Relaxed structures from a DFT study of an ordered monolayer of the silanetriol C11H26O4Si (O-H* + R-Si(OH)3 → O-Si(OH)2R* + H2O, R = 11-hydroxyundecyl) on 4H-SiC(0001), with one OH on each top Si atom

They can include metastable forms, forms that only their symmetry keeps from distorting, and reference structures, such as a clean host or a free molecule. Many lattices were held, and may come from another functional. Learned potentials proposed many of the starting structures, and made any amorphous part.

A slab (42 C, 58 H, 11 O and 22 Si atoms), relaxed in rev-vdW-DF2 with the first 15 atoms held:
133
Lattice="-5.3259 -6.1498 0 2.663 -4.6124 0 0 0 48" pbc="T T F"
H -2.663 -7.687 1
H 0 -6.149 1
H -2.663 -4.612 1
H 0 -3.075 1
H 0 0 1
C -2.663 -7.687 2.098
C 0 -6.15 2.098
C -2.663 -4.612 2.098
C 0 -3.075 2.098
C 0 0 2.098
Si -1.775 -9.225 2.729
Si -1.775 -6.15 2.729
Si 0.888 -4.612 2.729
Si -1.775 -3.075 2.729
Si 0.888 -1.538 2.729
C -1.777 -9.224 4.625
C -1.773 -6.152 4.625
C 0.886 -4.611 4.627
C -1.774 -3.075 4.626
C 0.887 -1.537 4.624
Si -2.665 -7.686 5.261
Si 0.003 -6.151 5.262
Si -2.663 -4.616 5.253
Si 2.662 -4.612 5.256
Si 0 -3.072 5.263
C -2.663 -4.619 7.138
C 2.662 -4.61 7.144
C -2.668 -7.684 7.156
C 0.005 -6.153 7.156
C 0 -3.07 7.16
Si -0.885 -7.701 7.776
Si -3.563 -6.142 7.795
Si -0.891 -4.613 7.782
Si 1.78 -3.082 7.792
Si -0.88 -1.523 7.807
C -0.89 -7.718 9.667
C -3.572 -6.136 9.701
C -0.887 -4.616 9.675
C 1.78 -3.082 9.693
C -0.879 -1.515 9.721
Si -2.676 -7.684 10.245
Si -0.011 -6.179 10.273
Si -2.644 -4.625 10.316
Si 0.005 -3.076 10.282
Si -2.673 -10.736 10.419
O -2.774 -7.57 11.913
O -0.124 -6.453 11.877
O 0.162 -3.109 11.916
O -2.52 -4.82 11.978
O -2.675 -10.589 12.095
H -2.673 -6.611 12.146
H -0.607 -3.172 12.546
H 0.208 -5.81 12.573
H -1.923 -8.113 13.051
H 0.91 -1.966 13.131
Si -2.605 -4.42 13.589
Si 2.413 -4.777 13.727
O 0.776 -5.226 13.838
O -1.413 -8.436 13.858
O -1.395 -3.335 13.954
O 0.675 -1.495 13.969
H 0.182 -4.522 14.191
H -1.628 -2.398 14.158
H -1.282 -6.289 14.465
H -2.961 -6.56 14.803
C -2.195 -5.773 14.788
C -2.89 -10.082 15.43
H 1.622 -3.185 15.471
H -1.972 -9.533 15.645
C -1.976 -5.24 16.219
H -1.127 -4.53 16.245
H 1.294 -5.573 16.364
H 0.379 -1.188 16.354
C 2.253 -5.038 16.496
H -2.853 -4.661 16.565
H -0.79 -6.913 16.909
H -2.531 -7.121 17.134
C -1.713 -6.377 17.208
C 2.342 -4.537 17.944
H -2.131 -9.987 18.043
H 1.434 -3.961 18.209
H 0.801 -1.631 18.612
C -1.588 -5.9 18.652
H -0.787 -5.137 18.725
H -0.947 -1.831 18.763
H -2.525 -5.388 18.949
C -0.126 -1.099 18.907
H -0.329 -7.502 19.384
H -2.063 -7.827 19.515
C -1.301 -7.032 19.637
C -0.029 -0.744 20.392
H -4.602 -6.092 20.534
H 1.671 -4.942 20.748
H 1.341 -2.338 20.871
H -0.359 -2.782 21.038
C -1.28 -6.57 21.091
H -0.566 -5.728 21.198
C 0.363 -1.963 21.232
H -2.273 -6.159 21.36
H -2.55 -3.437 21.831
H -1.583 -8.535 21.951
C -0.9 -7.673 22.077
C 0.452 -1.725 22.741
H -4.196 -7.022 22.944
H -3.387 -9.406 23.076
H -0.541 -1.428 23.132
H 0.274 -3.816 23.25
C -0.925 -7.201 23.528
C 0.95 -2.968 23.483
H -0.304 -6.288 23.617
H -1.953 -6.89 23.8
H -2.055 -3.933 24.233
H -3.699 -4.54 24.47
C -3.079 -3.625 24.528
C 1.058 -2.832 25.005
H -2.699 -10.454 25.29
H -3.607 -8.13 25.258
H 0.991 -4.972 25.279
H 0.064 -2.59 25.428
C 1.593 -4.12 25.64
C -0.385 -7.701 25.959
H 0.137 -6.727 25.96
H -1.409 -7.5 26.326
H -1.363 -4.334 26.476
C -2.317 -3.999 26.939
H -2.903 -4.916 27.141
C 1.569 -4.137 27.165
H 0.547 -3.989 27.548
H -3.123 -9.482 27.583
H 0.298 -0.857 27.663
O -0.675 -0.804 27.694
H -1.672 -2.509 28.06
O -2.09 -3.388 28.205

A slab (42 C, 58 H, 11 O and 22 Si atoms), relaxed in rev-vdW-DF2 with the first 15 atoms held:
133
Lattice="-5.3259 -6.1498 0 2.663 -4.6124 0 0 0 48" pbc="T T F"
H -2.663 -7.687 1
H 0 -6.149 1
H -2.663 -4.612 1
H 0 -3.075 1
H 0 0 1
C -2.663 -7.687 2.098
C 0 -6.15 2.098
C -2.663 -4.612 2.098
C 0 -3.075 2.098
C 0 0 2.098
Si -1.775 -9.225 2.729
Si -1.775 -6.15 2.729
Si 0.888 -4.612 2.729
Si -1.775 -3.075 2.729
Si 0.888 -1.538 2.729
C -1.777 -9.227 4.627
C -1.774 -6.151 4.625
C 0.888 -4.608 4.625
C -1.775 -3.075 4.625
C 0.886 -1.538 4.622
Si -2.667 -7.688 5.256
Si 0.006 -6.146 5.254
Si -2.663 -4.615 5.257
Si -0.001 -3.071 5.265
Si -0.001 -0.005 5.259
C -2.67 -7.689 7.146
C 0.01 -6.141 7.14
C -2.665 -4.612 7.148
C -0.002 -0.012 7.15
C 0 -3.069 7.163
Si -0.887 -7.669 7.758
Si -3.561 -6.151 7.79
Si -0.883 -4.613 7.783
Si 1.783 -3.095 7.789
Si -0.892 -1.535 7.826
C -0.889 -7.654 9.631
C -3.553 -6.148 9.704
C -0.882 -4.609 9.679
C 1.796 -3.114 9.677
C -0.898 -1.54 9.764
Si -2.659 -7.708 10.229
Si -2.659 -4.574 10.214
Si 0.032 -3.089 10.311
Si -5.306 -6.176 10.417
Si -0.032 -6.135 10.359
O -2.516 -7.822 11.874
O -2.702 -4.289 11.862
O 0.319 -3.139 11.92
O -0.217 -6.059 12.013
H -0.901 -8.421 12.066
O -5.192 -6.317 12.084
H -3.2 -8.357 12.356
H -0.412 -2.988 12.586
H -2.802 -5.195 13.009
Si -0.111 -6.362 13.626
Si -4.797 -6.009 13.673
O -1.387 -2.62 13.735
O -3.181 -5.698 13.809
O -2.967 -9.262 14.081
H -2.156 -6.736 14.144
O -1.313 -7.323 14.218
H -2.284 -8.544 14.257
H -1.225 -4.552 14.591
H -0.921 -2.635 14.589
H 0.504 -4.152 14.655
C -0.229 -4.952 14.831
H 0.793 -2.006 14.888
C 0.386 -1.016 15.145
H -0.661 -1.106 15.447
H -3.099 -6.593 16.201
C -0.276 -5.319 16.332
H -1.62 -9.089 16.434
C -4.182 -6.658 16.396
H -0.983 -6.15 16.503
H 0.7 -5.676 16.708
H -0.124 -3.217 16.805
H -3.12 -9.891 16.901
C -2.019 -9.951 17
H -1.763 -3.87 16.951
H -4.296 -7.446 17.166
C -0.697 -4.097 17.157
C -4.31 -5.206 18.478
H -1.733 -7.657 18.649
H -3.21 -5.257 18.594
C -0.477 -4.222 18.664
H 0.598 -4.401 18.864
H -3.267 -8.474 18.964
H -4.707 -6.084 19.027
H -0.437 -2.082 18.959
C -2.176 -8.546 19.14
H -1.011 -5.109 19.058
H -2.019 -2.815 19.23
C -0.936 -2.966 19.406
C -1.912 -8.496 20.645
H -0.823 -8.564 20.836
H -2.01 -6.344 20.884
C -0.665 -2.981 20.909
H -2.354 -9.396 21.117
H -3.556 -7.166 21.113
H 0.42 -3.109 21.091
H -0.654 -0.831 21.165
C -2.473 -7.248 21.328
H 0.425 -6.19 21.39
H -1.154 -3.865 21.365
C -1.16 -1.713 21.606
C -2.251 -7.244 22.839
H -1.168 -7.336 23.053
H -2.325 -5.099 23.103
C -0.951 -1.719 23.12
H -2.719 -8.147 23.279
H -3.88 -5.902 23.335
H 0.126 -1.837 23.35
H 1.718 -4.189 23.439
C -2.797 -6.001 23.542
H 0.115 -4.928 23.49
H -1.452 -2.61 23.547
C 1.167 -5.078 23.805
C -2.554 -6.017 25.052
H -1.476 -6.162 25.248
H -2.576 -3.858 25.226
C 1.219 -5.136 25.333
H -0.253 -3.55 25.389
H -3.066 -6.881 25.516
H -1.445 -9.247 25.674
H 0.639 -6.008 25.69
C -3.011 -4.738 25.749
H -0.408 -0.67 25.688
C 0.625 -3.888 25.972
H 1.36 -3.061 25.978
O -2.704 -4.712 27.139
H -1.725 -4.687 27.246
O 0.216 -4.204 27.321
H 0.169 -3.379 27.839

A slab (42 C, 58 H, 11 O and 22 Si atoms), relaxed in rev-vdW-DF2 with the first 15 atoms held:
133
Lattice="-5.3259 -6.1498 0 2.663 -4.6124 0 0 0 48" pbc="T T F"
H -2.663 -7.687 1
H 0 -6.149 1
H -2.663 -4.612 1
H 0 -3.075 1
H 0 0 1
C -2.663 -7.687 2.098
C 0 -6.15 2.098
C -2.663 -4.612 2.098
C 0 -3.075 2.098
C 0 0 2.098
Si -1.775 -9.225 2.729
Si -1.775 -6.15 2.729
Si 0.888 -4.612 2.729
Si -1.775 -3.075 2.729
Si 0.888 -1.538 2.729
C -1.777 -9.223 4.625
C -1.775 -6.149 4.626
C 0.888 -4.613 4.627
C -1.776 -3.075 4.626
C 0.889 -1.539 4.624
Si -2.664 -7.684 5.262
Si -5.323 -6.152 5.254
Si -0.001 -6.15 5.263
Si -2.665 -4.614 5.257
Si -0.001 -3.075 5.26
C -5.32 -6.152 7.141
C -2.668 -4.615 7.147
C -2.666 -7.682 7.158
C -0.002 -6.151 7.159
C -0.001 -3.073 7.153
Si -3.542 -9.235 7.776
Si -0.888 -7.697 7.793
Si -3.556 -6.141 7.807
Si -0.899 -4.61 7.788
Si -0.884 -1.527 7.791
C -3.535 -9.242 9.658
C -0.889 -7.704 9.697
C -3.556 -6.136 9.726
C -0.903 -4.607 9.687
C -0.884 -1.524 9.696
Si 0.018 -3.075 10.243
Si -2.67 -7.693 10.265
Si -0.013 -6.153 10.271
Si -2.656 -4.612 10.377
Si 2.66 -4.612 10.379
O -2.778 -7.768 11.927
O -0.139 -6.319 11.889
O 0.272 -3.071 11.87
O -2.607 -4.658 12.049
O 0.003 -0.007 12.054
H -3.591 -8.29 12.176
H 0.162 -5.648 12.555
H -0.471 -3.018 12.552
H -1.772 -7.544 13.089
Si -2.592 -4.103 13.596
Si 2.454 -4.784 13.685
O -1.291 -3.094 13.808
O -1.243 -7.777 13.924
H 0.801 -2.423 13.889
O 0.817 -5.135 13.953
H -1.597 -2.195 14.098
H 0.282 -4.409 14.341
H -3.51 -7.312 14.424
H -2.169 -8.843 14.482
C 0.782 -1.511 14.468
O -2.669 -9.688 14.692
H -1.296 -5.696 14.868
C -2.269 -5.214 15.046
H -2.968 -6.034 15.164
C 0.397 -1.841 15.936
H 0.206 -2.925 15.996
H -0.554 -1.356 16.23
H -1.947 -3.408 16.313
C -2.232 -4.471 16.406
H -2.865 -7.89 16.572
H -3.248 -4.475 16.844
C -3.863 -7.659 16.985
H -0.216 -4.988 16.987
H -3.876 -6.578 17.215
H -1.387 -6.281 17.217
C -1.249 -5.19 17.338
H 1.294 -3.394 17.999
C 1.284 -2.319 18.268
H 0.286 -2.12 18.707
H -1.966 -8.267 18.836
C -1.345 -4.862 18.827
H -1.2 -3.779 18.999
H -2.366 -5.099 19.187
C -2.962 -8.214 19.319
H -0.407 -6.734 19.337
H 0.701 -5.364 19.302
C -0.315 -5.669 19.621
H -3.06 -7.183 19.712
H -2.83 -10.231 20.078
C -3.011 -9.211 20.474
H 1.291 -3.077 20.897
C -0.413 -5.563 21.142
H -3.657 -4.252 21.192
H -2.089 -2.846 21.445
H -1.424 -5.874 21.47
H -0.299 -4.508 21.456
H -1.014 -1.453 21.537
C -2.019 -8.925 21.601
C 0.645 -6.426 21.833
H -2.24 -7.928 22.032
H -4.353 -6.327 22.33
C -2.082 -9.974 22.709
H 2.179 -4.007 22.952
C 0.563 -6.464 23.36
H -1.061 -3.738 23.562
H -0.017 -2.319 23.585
H -0.428 -6.842 23.675
H 0.639 -5.435 23.759
H -2.944 -4.857 23.829
C -4.027 -4.984 24.007
C -0.984 -2.709 23.962
H -1.742 -8.609 24.342
H -3.714 -6.938 24.912
H -0.029 -0.152 25.04
C -4.294 -6.016 25.104
H 1.207 -2.955 25.3
C -0.928 -2.753 25.493
H 0.396 -4.441 25.848
H -1.772 -3.333 25.908
H -1.017 -1.734 25.903
C 0.404 -3.344 25.96
C -4.051 -5.534 26.536
H -1.693 -9.088 26.635
H -2.985 -5.601 26.812
O 0.739 -3.094 27.33
O -4.785 -6.324 27.494
H 0.695 -2.116 27.483
H 2.345 -4.325 27.649

A slab (23 C, 30 H, 6 O and 13 Si atoms), relaxed in rev-vdW-DF2 with the first 9 atoms held:
72
Lattice="-2.663 -4.6124 0 2.663 -4.6124 0 0 0 48" pbc="T T F"
H 0 -6.149 1
H 0 -3.075 1
H 0 0 1
C 0 -6.15 2.098
C 0 -3.075 2.098
C 0 0 2.098
Si 0.888 -4.612 2.729
Si -1.775 -3.075 2.729
Si 0.888 -1.538 2.729
C 0.887 -4.613 4.626
C -1.774 -3.074 4.624
C 0.887 -1.537 4.625
Si 0 -9.222 5.257
Si -0.002 -6.152 5.261
Si 0.002 -3.076 5.261
C 0.001 -9.221 7.145
C -0.003 -6.153 7.154
C 0.002 -3.076 7.154
Si 1.778 -6.143 7.781
Si -0.891 -4.614 7.789
Si 1.776 -3.081 7.803
C 1.778 -6.137 9.665
C -0.89 -4.615 9.687
C 1.775 -3.086 9.724
Si 0.009 -6.146 10.292
Si -2.65 -4.627 10.35
Si -0.016 -3.066 10.281
O 0.195 -6.127 11.935
O -0.104 -2.97 11.948
O -2.566 -4.69 11.993
H -0.851 -2.381 12.24
H -0.359 -6.671 12.563
H 0.901 -3.041 13.168
Si 2.527 -4.513 13.627
O 1.719 -3.062 13.76
H 0.718 -5.8 14.135
O 1.686 -5.79 14.242
H -0.481 -3.93 14.203
C -1.3 -4.454 14.706
H -0.998 -5.504 14.872
H 0.585 -7.432 15.929
C -1.55 -3.778 16.072
H 0.453 -2.998 16.095
H -2.215 -4.409 16.692
C -0.235 -3.498 16.802
H 0.253 -4.455 17.08
H -0.91 -1.678 17.741
H -1.054 -6.417 17.905
C -0.391 -2.612 18.037
C 0.952 -2.255 18.675
H -1.045 -3.101 18.784
H 1.465 -3.183 19
H -2.331 -4.98 19.527
H 0.186 -5.129 19.704
C -1.827 -5.909 19.86
C -0.477 -5.555 20.483
H 0.176 -1.737 20.631
H 0.024 -6.484 20.823
H -1.075 -3.647 21.303
H 1.439 -3.821 21.49
C -0.582 -4.577 21.652
C 0.77 -4.226 22.273
H -1.243 -4.996 22.434
H 1.255 -5.151 22.641
H 0.177 -2.292 23.058
H 0.028 -7.099 23.238
C 0.657 -3.221 23.42
C -0.652 -7.479 24.019
H 0.003 -3.64 24.208
H -0.178 -8.38 24.458
O -0.726 -6.422 24.996
H -1.392 -6.681 25.66

A slab (23 C, 30 H, 6 O and 13 Si atoms), relaxed in rev-vdW-DF2 with the first 9 atoms held:
72
Lattice="-2.663 -4.6124 0 2.663 -4.6124 0 0 0 48" pbc="T T F"
H 0 -6.149 1
H 0 -3.075 1
H 0 0 1
C 0 -6.15 2.098
C 0 -3.075 2.098
C 0 0 2.098
Si 0.888 -4.612 2.729
Si -1.775 -3.075 2.729
Si 0.888 -1.538 2.729
C 0.886 -7.688 4.625
C 0.887 -4.613 4.625
C 0.888 -1.537 4.624
Si -0.001 -6.15 5.261
Si -0.001 -3.074 5.257
Si -0.001 -0.002 5.26
C -0.001 -3.073 7.145
C -0.002 -6.151 7.154
C -0.002 -0.003 7.152
Si -0.886 -4.605 7.787
Si 1.769 -3.079 7.788
Si -0.889 -1.542 7.795
C -0.88 -4.599 9.682
C 1.77 -3.081 9.686
C -0.886 -1.543 9.705
Si -0.004 -6.151 10.276
Si -2.651 -4.611 10.289
Si 0.008 -3.071 10.353
O -0.093 -6.122 11.943
O -2.463 -4.67 11.94
O 0.062 -2.999 11.995
H -0.987 -5.76 12.191
H 2.075 -4.709 12.567
H 0.645 -5.447 13.409
H -2.025 -3.674 13.526
Si 0.137 -3.238 13.643
O 1.042 -4.639 13.82
O -1.4 -3.339 14.199
H -0.7 -6.349 14.267
C 0.997 -2.003 14.712
H 0.399 -1.081 14.779
H 1.853 -3.492 16.053
C 1.315 -2.531 16.129
H 0.359 -5.837 16.209
H 0.382 -2.731 16.69
C -0.465 -6.144 16.881
H -1.042 -5.221 17.094
H 0.69 -7.629 17.937
H 1.864 -5.384 18.051
C 0.148 -6.69 18.169
C 1.12 -5.698 18.81
H -0.645 -6.965 18.891
H 0.574 -4.775 19.092
H -0.258 -2.554 19.739
H -1.777 -4.914 19.857
C -0.807 -1.636 20.03
C 0.175 -0.634 20.638
H 1.124 -6.565 20.798
H 2.287 -4.335 20.946
H -1.149 -6.7 21.51
H -0.045 -4.43 21.639
C -1.709 -5.798 21.83
C -0.732 -4.788 22.43
H 0.252 -1.525 22.615
H -1.293 -3.895 22.769
H 0.649 -6.241 23.258
H 1.705 -3.95 23.35
C 0.08 -5.354 23.596
C 1.059 -4.341 24.16
H -0.599 -5.696 24.398
H 0.513 -3.48 24.596
O 1.859 -4.995 25.165
H 2.444 -4.33 25.571

A slab (23 C, 30 H, 6 O and 13 Si atoms), relaxed in rev-vdW-DF2 with the first 9 atoms held:
72
Lattice="-2.663 -4.6124 0 2.663 -4.6124 0 0 0 48" pbc="T T F"
H 0 -6.149 1
H 0 -3.075 1
H 0 0 1
C 0 -6.15 2.098
C 0 -3.075 2.098
C 0 0 2.098
Si 0.888 -4.612 2.729
Si -1.775 -3.075 2.729
Si 0.888 -1.538 2.729
C -1.774 -6.15 4.625
C 0.887 -4.612 4.626
C -1.775 -3.075 4.626
Si 0.001 -6.151 5.261
Si 0 -3.073 5.26
Si 0 -0.001 5.257
C 0.001 -0.002 7.148
C 0.001 -6.152 7.156
C 0.001 -3.072 7.153
Si -0.889 -4.61 7.786
Si 1.778 -3.083 7.793
Si -0.886 -1.533 7.797
C -0.885 -4.608 9.678
C 1.781 -3.088 9.694
C -0.882 -1.529 9.708
Si 0 -6.15 10.284
Si -2.64 -4.615 10.346
Si 0.005 -3.077 10.294
O -0.034 -6.187 11.947
O -2.515 -4.659 11.986
O 0.141 -3.031 11.958
H -0.914 -6.523 12.246
H -0.659 -2.901 12.541
H 0.651 -4.211 13.27
Si -2.532 -4.496 13.64
H 0.577 -6.834 13.871
O 1.201 -4.481 14.042
O -1.682 -3.105 13.994
H 0.873 -2.169 14.23
C -1.722 -5.787 14.694
H -0.655 -5.529 14.811
H 1.856 -5.989 15.985
C 0.287 -1.282 16.093
H 0.744 -3.379 16.181
H -2.197 -4.968 16.672
C 0.803 -2.506 16.855
H -0.785 -6.988 17.097
H -1.068 -2.85 17.872
H 0.316 -4.952 17.972
C 0.012 -2.821 18.124
C 0.409 -4.162 18.742
H 0.129 -2.009 18.869
H 1.482 -4.14 19.021
H -1.498 -4.564 19.677
H -0.139 -6.685 19.765
C -0.426 -4.55 19.961
C -0.043 -5.908 20.547
H -0.332 -3.769 20.741
H 1.03 -5.897 20.827
H 0.714 -1.717 21.478
H 2.097 -3.821 21.56
C -0.879 -6.307 21.763
C -0.483 -7.661 22.349
H -0.792 -5.525 22.542
H 0.587 -7.635 22.636
H 1.632 -5.588 23.231
H 0.272 -3.463 23.293
C 1.347 -3.467 23.563
C 1.729 -4.856 24.059
H 1.471 -2.743 24.388
H 0.124 -0.252 24.377
H 0.044 -5.107 25.057
O 0.991 -5.29 25.206

A slab (50 C, 62 H, 13 O and 30 Si atoms), relaxed in rev-vdW-DF2 with the first 21 atoms held:
155
Lattice="-7.9889 -7.6873 0 2.663 -4.6124 0 0 0 48" pbc="T T F"
H -5.326 -9.224 1
H -2.663 -7.687 1
H -5.326 -6.15 1
H 0 -6.149 1
H -2.663 -4.612 1
H 0 -3.075 1
H 0 0 1
C -5.326 -9.225 2.098
C -2.663 -7.687 2.098
C -5.326 -6.15 2.098
C 0 -6.15 2.098
C -2.663 -4.612 2.098
C 0 -3.075 2.098
C 0 0 2.098
Si -4.438 -10.762 2.729
Si -4.438 -7.687 2.729
Si -1.775 -6.15 2.729
Si -4.438 -4.612 2.729
Si 0.888 -4.612 2.729
Si -1.775 -3.075 2.729
Si 0.888 -1.538 2.729
C -4.438 -10.761 4.626
C -7.1 -9.222 4.627
C -4.44 -7.688 4.628
C -1.775 -6.153 4.623
C -4.44 -4.613 4.623
C 0.888 -4.612 4.624
C -1.773 -3.077 4.623
Si -5.325 -9.227 5.266
Si -2.665 -7.689 5.26
Si 0.002 -6.152 5.254
Si -5.326 -6.149 5.264
Si -2.665 -4.615 5.252
Si 2.662 -4.609 5.26
Si 0.004 -3.072 5.258
C 0.003 -6.153 7.141
C -2.666 -4.618 7.138
C 0.004 -3.07 7.149
C -5.325 -9.228 7.163
C -2.663 -7.689 7.153
C -5.326 -6.15 7.158
C 2.661 -4.607 7.152
Si -3.547 -9.223 7.806
Si -6.218 -7.69 7.793
Si -0.886 -7.693 7.78
Si -3.549 -6.153 7.795
Si -0.889 -4.612 7.762
Si 1.775 -3.076 7.811
Si -0.885 -1.531 7.788
C -0.892 -4.615 9.639
C -3.544 -9.221 9.717
C -6.223 -7.696 9.678
C -0.878 -7.698 9.677
C -3.55 -6.159 9.705
C 1.768 -3.079 9.738
C -0.883 -1.529 9.689
Si -5.328 -9.22 10.322
Si -2.638 -7.688 10.337
Si -5.337 -6.165 10.3
Si 0.004 -6.144 10.258
Si -2.652 -4.624 10.281
Si -0.024 -3.083 10.29
Si -7.982 -7.692 10.361
O -0.017 -6.086 11.925
O -2.405 -4.627 11.942
O -5.294 -9.077 11.977
O -7.905 -7.681 11.997
O -2.511 -7.669 11.968
O -5.389 -6.255 11.964
O -0.157 -3.113 11.955
H -5.534 -7.197 12.234
H -0.852 -5.649 12.223
H -1.03 -3.482 12.244
H -5.76 -9.706 12.622
H -2.974 -5.094 12.627
H -3.978 -9.255 13.322
H 0.958 -6.023 13.358
H 0.798 -2.958 13.417
Si -2.648 -7.545 13.617
Si 2.472 -4.452 13.635
H -4.404 -6.04 13.692
H -2.93 -3.214 13.848
O 1.707 -2.971 13.815
O -3.448 -6.106 13.911
O -3.458 -8.895 14.078
O -1.125 -1.099 14.096
H -5.844 -8.009 14.184
C -1.041 -7.431 14.525
C -6.66 -7.47 14.693
H -0.786 -6.368 14.681
H -6.339 -6.42 14.799
H -1.622 -4.28 15.388
H -4.091 -4.554 15.801
C -3.596 -3.571 15.867
H -4.731 -8.639 16.049
H 0.773 -1.435 16.003
C -6.803 -8.102 16.096
C -2.126 -3.78 16.24
H -1.624 -2.799 16.345
H -1.455 -7.622 16.664
H -7.518 -7.522 16.711
C -5.428 -8.172 16.766
H -5.045 -7.145 16.934
H 0.055 -5.339 16.918
H -2.418 -5.595 17.377
C -1.905 -4.619 17.496
H -3.355 -9.65 17.659
C -0.422 -4.854 17.792
H -5.837 -9.953 17.924
H 0.086 -3.875 17.902
C -5.355 -8.964 18.07
H -2.384 -4.131 18.367
C -3.901 -9.172 18.496
H -0.878 -1.821 18.501
H -3.418 -8.184 18.639
H -5.924 -8.459 18.874
H -0.686 -6.673 18.93
C -0.179 -5.694 19.044
H -4.387 -6.072 19.221
C -1.364 -1.317 19.358
H 1.814 -4.953 19.462
H -4.19 -10.998 19.62
C -3.704 -10.011 19.756
H -0.664 -5.207 19.912
C -4.889 -5.601 20.088
H 0.798 -2.922 20.132
H -4.407 -4.609 20.207
H -1.686 -3.111 20.512
H -4.217 -9.532 20.612
C -1.16 -2.143 20.628
H -2.645 -7.048 20.723
C 0.302 -2.414 20.981
H 0.837 -1.454 21.12
H -5.093 -7.437 21.216
C -4.625 -6.44 21.338
H -1.646 -1.634 21.481
C -3.132 -6.612 21.617
H -5.609 -11.779 21.706
H -2.674 -5.613 21.754
H -0.107 -4.215 22.12
H -3.532 -3.43 22.131
H -5.11 -5.977 22.217
C 0.449 -3.266 22.245
C 1.901 -3.597 22.566
H -3.282 -8.482 22.708
H -5.516 -10.358 22.772
C -2.831 -7.481 22.838
C -1.339 -7.648 23.054
H -0.007 -2.728 23.099
H -0.87 -6.666 23.269
H -3.289 -7.038 23.74
O 2.039 -4.527 23.658
O -3.792 -3.946 24.149
H -2.832 -4.045 24.287
H 1.714 -4.088 24.466

A slab (50 C, 62 H, 13 O and 30 Si atoms), relaxed in rev-vdW-DF2 with the first 21 atoms held:
155
Lattice="-7.9889 -7.6873 0 2.663 -4.6124 0 0 0 48" pbc="T T F"
H -5.326 -9.224 1
H -2.663 -7.687 1
H -5.326 -6.15 1
H 0 -6.149 1
H -2.663 -4.612 1
H 0 -3.075 1
H 0 0 1
C -5.326 -9.225 2.098
C -2.663 -7.687 2.098
C -5.326 -6.15 2.098
C 0 -6.15 2.098
C -2.663 -4.612 2.098
C 0 -3.075 2.098
C 0 0 2.098
Si -4.438 -10.762 2.729
Si -4.438 -7.687 2.729
Si -1.775 -6.15 2.729
Si -4.438 -4.612 2.729
Si 0.888 -4.612 2.729
Si -1.775 -3.075 2.729
Si 0.888 -1.538 2.729
C -4.437 -10.763 4.626
C -7.099 -9.225 4.622
C -4.438 -7.686 4.627
C -1.775 -6.151 4.625
C -4.441 -4.612 4.626
C 0.887 -4.612 4.624
C -1.776 -3.076 4.624
Si -5.325 -9.225 5.259
Si -2.664 -7.686 5.263
Si 0.001 -6.151 5.258
Si -5.326 -6.149 5.265
Si -2.666 -4.614 5.258
Si 0 -3.072 5.257
Si 0 -0.002 5.254
C 0.001 -6.15 7.15
C -2.667 -4.615 7.146
C 0.001 -3.068 7.147
C -0.001 -0.004 7.142
C -5.325 -9.226 7.15
C -2.663 -7.685 7.158
C -5.327 -6.15 7.161
Si -3.551 -9.221 7.799
Si -6.221 -7.693 7.789
Si -0.886 -7.69 7.792
Si -3.55 -6.15 7.805
Si -0.89 -4.607 7.772
Si 1.78 -3.083 7.781
Si -0.888 -1.531 7.796
C -3.548 -9.223 9.705
C -6.225 -7.702 9.684
C -0.88 -7.691 9.69
C -3.546 -6.152 9.722
C -0.889 -4.599 9.653
C 1.782 -3.09 9.671
C -0.892 -1.527 9.718
Si -5.328 -9.24 10.294
Si -2.644 -7.696 10.341
Si -5.331 -6.168 10.291
Si -0.015 -6.134 10.282
Si -2.646 -4.608 10.312
Si 0.009 -3.072 10.276
Si -5.325 -12.293 10.355
O -0.103 -6.013 11.946
O 0.182 -3.064 11.917
O -5.353 -9.325 11.964
O -2.533 -7.735 11.965
O -7.88 -7.606 12.021
O -5.365 -6.274 11.954
O -2.405 -4.61 11.959
H -0.881 -5.429 12.183
H -6.12 -9.863 12.286
H -6.174 -6.755 12.251
H -0.385 -2.532 12.544
H -2.951 -5.117 12.631
H -4.218 -9.216 13.317
H 0.849 -6.236 13.269
H -4.405 -6.128 13.422
Si -2.729 -7.624 13.608
Si 2.437 -4.721 13.666
O -0.957 -1.601 13.792
O -3.513 -6.168 13.853
H -3.022 -3.304 13.858
O -3.592 -8.95 14.038
H 0.561 -3.427 14.107
H -5.878 -8.315 14.181
O 1.516 -3.506 14.279
C -1.135 -7.546 14.548
C -6.672 -7.734 14.671
H -6.33 -6.681 14.698
H -0.892 -6.483 14.734
H -1.708 -4.406 15.389
H -4.171 -4.713 15.753
C -3.691 -3.727 15.864
H -4.739 -8.756 16.114
C -6.823 -8.254 16.118
H 0.75 -1.591 16.103
C -2.224 -3.932 16.25
H -1.732 -2.95 16.389
H -1.567 -7.815 16.675
H -7.54 -7.626 16.681
C -5.456 -8.287 16.809
H -0.031 -5.489 16.927
H -5.094 -7.25 16.963
H -2.507 -5.779 17.335
C -2.008 -4.801 17.486
H -3.383 -9.705 17.768
C -0.527 -5.023 17.802
H -0.031 -4.042 17.938
H -5.868 -10.054 17.981
C -5.404 -9.057 18.128
H -2.507 -4.339 18.361
H -0.977 -1.981 18.516
C -3.959 -9.243 18.594
H -3.497 -8.249 18.761
H -6 -8.549 18.91
H -0.79 -6.868 18.901
C -0.295 -5.886 19.041
H -4.455 -6.133 19.34
C -1.482 -1.498 19.375
H 1.683 -5.131 19.505
H -4.26 -11.084 19.689
C -3.785 -10.095 19.849
H -0.798 -5.419 19.91
H 0.686 -3.094 20.146
C -4.975 -5.677 20.206
H -4.504 -4.683 20.346
H -1.803 -3.318 20.493
C -1.287 -2.347 20.632
H -4.32 -9.631 20.7
H -2.735 -7.124 20.845
C 0.174 -2.609 20.998
H 0.695 -1.646 21.161
H -5.182 -7.529 21.308
C -4.722 -6.531 21.447
H -1.788 -1.857 21.488
C -3.23 -6.695 21.738
H 2.258 -4.284 21.715
H -2.78 -5.693 21.881
H -0.229 -4.435 22.099
H -3.631 -3.51 22.244
C 0.316 -3.483 22.247
H -5.219 -6.081 22.327
C 1.767 -3.806 22.578
H -5.661 -10.565 22.804
H -3.379 -8.568 22.821
C -2.929 -7.567 22.956
H -0.154 -2.966 23.106
C -1.436 -7.731 23.169
H -0.969 -6.748 23.385
O 1.903 -4.752 23.657
H -3.388 -7.129 23.859
O -3.881 -4.029 24.262
H -2.921 -4.137 24.385
H 1.625 -4.308 24.48
